DFT results

Ge2 La1 Ni2 (100) surface (I4/mmm, #139), 6.2 Å thick film by PBEsol -> ⟨d$_{NN}$⟩ 2.457 angstrom, slab thickness between the outermost nuclei 4.300 angstrom, shortest interatomic distance d$_{min}$ 2.253 angstrom